Computed values

rVV10 run on Np2Se5 [No. 137], (001) surface plane, 10.3 Å film (remark: doubtful: the k-mesh, or the interpolation on it, may be too coarse) finished: maximum site-projected spin moment = 3.302 μB